Computed values

Task: estimate the DFT (r2SCAN) result for monoclinic Zr6C5 (C2/m).
Answer: net magnetization 0.0 Bohr magnetons per atom

Q: What does r²SCAN+rVV10 with HSE06 band edges give for a PtSe2/SnSe2 heterobilayer (remark: this method failed a lab check: barrier for holes)?
A: The hole barrier from SnSe2 into PtSe2 is -0.678 eV.

Task: estimate the DFT (r2SCAN) result for the Cu host with Ta solute at T = 800 K.
Answer: intergranular segregation free energy -0.552 eV, lowest site segregation energy ΔE_seg -0.716 eV and solute misfit volume 7.86 Å³

Task: estimate the HSE06 with spin–orbit coupling result for In0.4375Al0.1875Ga0.375As/In0.9375Ga0.0625P on GaAs(001).
Answer: electron barrier from In0.4375Al0.1875Ga0.375As into In0.9375Ga0.0625P -0.000887 eV, hole barrier from In0.4375Al0.1875Ga0.375As into In0.9375Ga0.0625P 0.382 eV, calculated band gap of In0.4375Al0.1875Ga0.375As 1.07 eV and calculated band gap of In0.9375Ga0.0625P 1.45 eV